Calculated properties

Crystal, Case, Functional, Remark, "Log10 of the reaction probability per collision from the gas (300 °C, if the layer doesn't block it)"
the reaction CH3CH2I* → C2H5* + I* on Ru(0001) precovered with 1.9 chd per nm², "1.59 nm² cell, chd: 1,3-cyclohexadiene", harmonic transition-state theory on r²SCAN+rVV10//rev-vdW-DF2, the same calculation in rev-vdW-DF2 missed its lab check on clean surfaces' barriers; any barrier to entering the layer is left out; further bonds break past the saddle, 0.0